Crystal	Symmetry	Case	Theory	Remark	Result
amorphous mixed oxide of indium, gallium and zinc in the atomic proportions 10:1:1	-	12 O atoms (those within 4 Å of the defect) at an O vacancy (charge +2; the missing O was bonded to 3 In; nearest metals In at 1.7 Å, In at 2.3 Å, In at 2.4 Å, In at 3.1 Å and In at 3.3 Å)	r2SCAN meta-GGA	not checked against measurements; a learned potential made the glass; includes a lasting rearrangement of the glass; without the cell's charged background, about 0.2 eV higher per unit of positive charge	mean O 1s ΔBE (initial state, same atoms, defective minus defect-free) -0.01 eV
unsupported 8-cation-layer (101) slab cleaved from ferroelectric o-ZrO2 (Pca21)	-	P ∥ c, 2 H2O(ads) per face and 1 H⁺ transferred (+ face → − face) per 37 Å² cell	one-shot HSE06 on r²SCAN+rVV10 orbitals and geometries	not checked against measurements; sensitive to the arrangement of H; the k-mesh can miss a band edge	electron affinity from the bulk CBM at the positive polar surface 1.83 eV; electron affinity χ of the negatively poled surface, referenced to the bulk conduction band minimum 0.81 eV
Si	Fd-3m	ordered alloy with As on 1 of 8 Si sites, neutral Si7As cell of symmetry P-43m, in shear on (111) along [11-2], other stresses relaxed	HSE06 on r²SCAN geometries	not checked against measurements; a rough estimate, from a coarse k-mesh; another distortion may set in much earlier; earlier instabilities weren't tested	ideal shear strength τ_max (estimated at the strain where the r2SCAN stress peaks) 7.84 GPa
SiF2I adsorbate on the silicon-terminated (112) face of tetragonal-phase WSi2	-	-	rev-vdW-DF2	this method missed its lab check; some starts fell apart, so it may be short-lived	formation energy (gas-phase reference states: HF, SiH4, HI, H2) -4.19 eV
a-Y2O3/a-SiO2 stack	-	mean line of the regular O atoms inside the amorphous Y2O3 in a stack	PBEsol on HSE06 geometries	one small model of the interface	site-to-site standard deviation of the initial-state O 1s binding energy shift 0.17 eV
amorphous mixed oxide of indium, gallium and zinc in the atomic proportions 2:1:1	-	metal atom (of those within 4 Å) whose 1s level changes most at interstitial H (charge +1)	LAK ΔSCF on r²SCAN geometries	not checked against measurements; a learned potential made the glass; some sites aren't minima in HSE06; some sites include a lasting rearrangement of the glass	1σ spread of the Zn 2p core-level binding-energy shift over 6 sites where that atom is Zn 0.21 eV
wurtzite GaN	P63mc	interstitial Al, in the lowest form on its migration path	DFT (PBEsol)	not checked against measurements	relaxation volume at charge +3, Fermi level at the top of the valence band 13.3 Å3; relaxation volume in charge state +3 with the Fermi level at the conduction band minimum 30.1 Å3
free pair of neutral molybdenum and ruthenium atoms	-	state: lowest found, energy reference: free atoms	scalar-relativistic LDA	not checked against measurements	interaction energy at a separation of 0.3 Å 10888.3 eV; interaction energy at a separation of 0.35 Å 7444.0 eV; interaction energy at a separation of 0.4 Å 5217.7 eV; interaction energy at a separation of 0.45 Å 3663.7 eV; interaction energy at a separation of 0.5 Å 2655.1 eV; interaction energy at a separation of 0.6 Å 1503.3 eV
calcium-doped TiO2 anatase (1 Ca in place of titanium and 1 vacant oxygen site in 8 formula units)	-	configuration: lowest energy found, stress: zero, space group: Cm, axes: ideal anatase with a ≤ b	r²SCAN+rVV10	not checked against measurements; the anatase cell is probably only metastable	lattice parameter along the a axis 3.757 Å; b-axis length 3.806 Å; c 10.103 Å; volume per f.u. 36.12 Å3; greatest deviation of any interaxial angle from 90° 0.4 °
Ga,Sc-codoped polar orthorhombic (Pca2_1) Hf0.5Zr0.5O2 with Ga on 6.25% and Sc on 6.25% of the cation sites and compensating vacancies on 3.12% of the O sites	-	stress-free, single Hf14Zr14Ga2Sc2O62 special quasirandom structure, collective polarization reversal through the Pbcm intermediate with oxygen crossing the cation planes	DFT (PBEsol)	not checked against measurements; a more distorted form of the stress-free polar phase is lower; includes an atom's hop to another site	switching barrier Eb 134.8 meV per formula unit; energy of the switched state relative to the initial state, with the dopant sites unchanged 8.4 meV per formula unit; half of the polarisation reversal 2P_s along the c-axis 72.9 μC cm⁻²
amorphous InGaZnO4 quenched at 270 K/ps	-	O atom (bonded to 2 In and 1 Zn; 3.63 Å from the defect) at an O vacancy holding one H (charge +1; as H on metal; the missing O was bonded to 2 In and 1 Zn; nearest metals Zn at 1.9 Å, In at 2.1 Å, In at 2.3 Å, Ga at 3.2 Å and Ga at 3.3 Å)	HSE06 on r²SCAN geometries	such values missed their lab check; a learned potential made the glass	¹⁷O quadrupolar coupling constant C_Q 3.90 MHz
the gas-phase ligand exchange MoOCl4 + SiH2Cl2 → MoH(O)Cl3 + SiHCl3	-	-	CCSD(T)//ωB97X-D3(BJ)	not checked against measurements	enthalpy change from reactants to products at 298 K -43.8 kJ mol⁻¹
a shorted capacitor of tetragonal (P4mm) BaTiO3 (001) between MoO2-ended SrMoO3(001) electrodes	-	17 cation planes thick, ending in BaO, cubic perovskite SrMoO3 strained to fit the film, abrupt single-domain model, planes counted from the interface that the polarization points away from	r²SCAN+rVV10	not checked against measurements	N(EF) in cation plane 1 0.014 per eV per cation; N(EF) in cation plane 2 0.11 per eV per cation; N(EF) in cation plane 3 0.0014 per eV per cation; N(EF) in cation plane 4 0.012 per eV per cation; N(EF) in cation plane 5 0.00015 per eV per cation; N(EF) in cation plane 6 0.0066 per eV per cation
bare W(110) slab	-	C atom (in C8H24N4Ta; bonded to 3 H and N; C-N 1.46 Å) of reacted Ta(NMe2)5 (split into C8H24N4Ta (on W) and C2H6N (on W)), adsorption density 0.88 nm⁻²	r²SCAN+rVV10	other products may be lower	minimum C–H bond length 1.10 Å; length of the longest carbon–hydrogen bond 1.12 Å; height relative to the topmost heavy atom of the surface before adsorption 2.6 Å
Li7Sn2	Cmmm	r2SCAN structure, axes c < a < b	r²SCAN + Boltzmann transport with a constant mean free path	this method missed its lab check; a component's sign depends on the scattering that is assumed; so anisotropic that a polycrystal's value can lie far from the mean	low-field Hall coefficient R0 for H ∥ a at T = 295 K -7.55 ×10⁻¹⁰ m³/C; weak-field ordinary Hall coefficient at 295 K with the magnetic field along the b axis -7.61 ×10⁻¹⁰ m³/C; ordinary Hall resistivity per unit field ρH/B at 295 K for weak B along c (negative for electron-like conduction) -18.3 ×10⁻¹⁰ m³/C; direction-averaged initial slope dρ_H/dB of the ordinary Hall resistivity at 295 K (negative if electron-like) -11.1 ×10⁻¹⁰ m³/C
bare Ru(0001)	-	reaction SiMe3Cl → SiMe3* + Cl* (SiMe3Cl = chlorotrimethylsilane), 1.01 nm² cell, gas at 10 Pa	transition-state theory on optB88-vdW//r²SCAN+rVV10	r2SCAN+rVV10 missed its lab check on sticking probabilities; with estimated vibrations	log₁₀ of the net reaction rate per surface site (s⁻¹) at 150 °C, side reactions ignored 1.0; log₁₀ of the net reaction rate per surface site (s⁻¹) at 250 °C, side reactions ignored 0.8; log₁₀ of the net reaction rate per surface site (s⁻¹) at 350 °C, side reactions ignored 0.6; log₁₀ of the net reaction rate per surface site (s⁻¹) at 450 °C, side reactions ignored -0.9
β-ZrF4(100) slab with one ZrF4 unit added	-	ligand transfer F* + Al(CH3)3 → CH3* + AlF(CH3)2, which hands CH3 to the added Zr atom (originally bonded to 6 F), 1.54 nm² surface cell	RPBE//r²SCAN+rVV10	not checked against measurements	E_ads before reaction (negative = bound) -0.30 eV; ΔE_rxn (separated reactants → adsorbed products, before desorption) -0.61 eV; energy of reaction from isolated reactants to desorbed products, with the surface in its most stable structure found 0.33 eV
interfacial Ni in the Cu(111)/Ti-TiN(111) coincidence interface (Ti-terminated TiN)	-	area per solute 0.66 nm², supercell with 4:3 surface cells, rotation angle 30°, in-plane strains in TiN of -2.4% and -2.4%	RPBE	the same calculation in r2SCAN missed its lab check; an idealized interface, with no sites tried inside the TiN; the conductor would break within itself first	ΔW_sep per solute atom (Rice-Wang), solute on the Cu fracture surface, negative for embrittlement 0.22 eV
the gas-phase ligand exchange SiF4 + AlH3 → SiHF3 + AlH2F	-	-	transition-state theory with Eckart tunneling on r²SCAN-D4//ωB97X-D3(BJ)	not checked against measurements; overstated, as the saddle lies below the reactants	log10(k∞/cm³ molecule⁻¹ s⁻¹) at 100 °C -11.2; log10(k∞/cm³ molecule⁻¹ s⁻¹) at 200 °C -11.5; log10(k∞/cm³ molecule⁻¹ s⁻¹) at 300 °C -11.7; log10(k∞/cm³ molecule⁻¹ s⁻¹) at 400 °C -11.8
the reaction SiH2N(C(CH3)(NCH(CH3)2))(CH(CH3)2)* → iPr-amd* + SiH2* on Ni/Si-terminated NiSi(111)	-	iPr-amd: N,N'-diisopropylacetamidinate	r²SCAN+rVV10//rev-vdW-DF2	not checked against measurements	energy of reaction with all species adsorbed separately -0.53 eV
TiN(100) (bare) vs. a-Si3N4 (NH2: 4.3 nm⁻², NH: 4.3 nm⁻²)	-	initial uptake of tricarbonyl(2,3-dimethylbutadiene)ruthenium with no inhibitor, at 10 Pa precursor	transition-state theory on optB88-vdW//r²SCAN+rVV10 (no better than guessing on published processes)	r2SCAN+rVV10 missed its lab check on sticking probabilities; first steps on ideal surfaces, not a film's selectivity; one patch of a glass that a learned potential made; the slab has a lower form; this approach missed its lab check on selectivity; uptake on TiN(100) is rough	lg of the uptake rate on TiN(100) relative to that on Si3N4, at 150 °C 14.2; lg of the uptake rate on TiN(100) relative to that on Si3N4, at 250 °C 12.3; lg of the uptake rate on TiN(100) relative to that on Si3N4, at 350 °C 10.6
CH3C(O)CHCHCHCHCH adsorbed on Mo(110)	-	-	rev-vdW-DF2	-	q_ads (Bader) -2.10 e; ΔΦ (after minus before adsorption) at one adsorbate per 1.12 nm² -0.66 eV; maximum harmonic vibrational wavenumber of the adsorbate 3050 cm⁻¹
dissociative electron capture by MoF2(OH) in the gas phase giving MoF2 + OH⁻	-	-	ωB97M-V//ωB97X-D3(BJ)	not checked against measurements	0 K thermochemical threshold energy 2.72 eV
β-Ga2O3 (C2/m) with substitutional Ta_Ga at a concentration of 1.6×10²¹ cm⁻³ (4.17% of Ga sites)	-	neutral impurity under periodic boundary conditions, site surrounded by 6 O, cell held at the undoped r2SCAN lattice, without spin-orbit coupling	TASK on r²SCAN geometries	the same calculation in HSE06 missed its lab check; dopant states pin the Fermi level, so the carrier count is an estimate	calculated shift in bandgap energy from the undoped to the doped crystal (host-like band edges) 0.127 eV
SiCl(CH3)3* → Si(CH3)3* + Cl* on Ir(111)	-	-	rev-vdW-DF2	not checked against measurements	energy of reaction with all species adsorbed separately -0.70 eV
amorphous In2O3	-	O atom (bonded to 3 In; 3.45 Å from the defect) at an O vacancy (charge +2; the missing O was bonded to 4 In; nearest metals In at 2.5 Å, In at 2.6 Å, In at 2.6 Å, In at 2.8 Å and In at 3.3 Å)	r2SCAN meta-GGA	not checked against measurements; a learned potential made the glass; without the cell's charged background, about 0.2 eV higher per unit of positive charge; with the core hole its sign may differ	initial-state O 1s core-level binding energy shift relative to the O average in the defect-free film -0.01 eV; initial-state contribution to the O 1s binding energy shift, referenced to the same atom with no defect present 0.04 eV
aqueous cleavage of the Si-Si bond of Si(OH)-Si at a corner of a ten-atom cage cut from silicon and capped with H, as on a (111) face (a cluster model of silicon) by HF	-	1 M etchant, 3 more waters treated explicitly, associative channel	LC-ωPBE-D3(BJ)/SMD//B3LYP-D4	this method missed its lab check; the change with temperature is unreliable; rough, as its top isn't a saddle	lg(k/s⁻¹) per bond from Eyring theory at 80 °C and c(etchant) = 1 mol/L -4.7
aqueous reaction Si(NH2)3(N(CH3)2) + H3PO4 → CH3(NHCH3) + Si(NH2)3(OP(O)(OH)2)	-	un-ionized molecules at 1 M in pure water, without explicit solvation	r²SCAN-D4/SMD//B3LYP-D4	checked against only a few measurements	Gibbs free energy of reaction at 25 °C -109.5 kJ mol⁻¹
alpha-quartz silicon dioxide	P3221	P incorporated on the O sublattice	DD-RSH-CAM	this charge state isn't settled	d_min(P–O), q = +5 1.65 Å; off-centre displacement of the P atom at charge +5 1.65 Å; d_min(P–O), q = +3 1.76 Å; off-centre displacement of the P atom at charge +3 1.46 Å; d_min(P–O), q = +2 1.80 Å; off-centre displacement of the P atom at charge +2 1.11 Å
undercoordinated Si atom with three Si neighbours near the interface of a HfO2/SiO2 stack on Si(001)	-	0.6 Å into the Si from interface 4, the lower (001) face of Si against SiO2, total charge 0, reaction: Si-H + H2O → Si-OH + H2	RPBE	one path at one site in one model; an end point may not be fully relaxed; the products have a lower arrangement; not checked against measurements	E_final − [E(isolated neutral passivated site) + E(H2O, gas)] 0.83 eV
gaseous [Ga(vinyl)Cl2]2	-	-	PBE0-D3(BJ)	-	dipole moment μ 0.00 D; HOMO energy, E_HOMO -8.51 eV; calculated E_gap (HOMO-LUMO) 7.14 eV; zero-point vibrational energy (ZPVE) 237.3 kJ mol⁻¹; entropy at 298 K and standard pressure 540 J/(mol K); ω of the strongest IR band (harmonic) 298 cm⁻¹
adsorbed Mo(NH)Cl on β-phase Mo2N(001) with a mixed Mo–N termination	-	-	RPBE//rev-vdW-DF2	the same calculation in rev-vdW-DF2 missed its lab check	formation energy relative to Mo(s), HCl(g), NH3(g) and H2(g) -0.84 eV